{"compound": "hexagonal La2O3", "space_group": "No. 164", "system": "Al incorporated on the La sublattice neighboring F incorporated on the O sublattice (Al_La–F_O), charge 0, spin 1/2, on the O site with 6 La at a mean 2.73 Å, about C1 symmetry, nucleus: La with 6 O at 2.34 to 2.94 Å and 1 F at 2.72 Å, with the most spin", "method": "PBEsol on HSE06 geometries", "remark": "the cell is far too small for this state", "atomic spin population (Voronoi partitioning) [electrons]": 0.128}
{"compound": "quartz (SiO2)", "space_group": "No. 154", "system": "C incorporated on the Si sublattice neighboring Zr incorporated on the Si sublattice (C_Si–Zr_Si), charge -1, spin 1/2, about C1 symmetry, nucleus: Si with 4 O at 1.60 to 1.62 Å, 2.54 Å from the atom with the most spin", "method": "DFT-HSE06", "remark": "a lower, rearranged state exists", "atomic spin population (Voronoi partitioning) [electrons]": 0.003, "s-orbital spin population in the atom's PAW sphere [electrons]": 0.002, "integrated p spin density inside the atomic PAW sphere [electrons]": 0.003}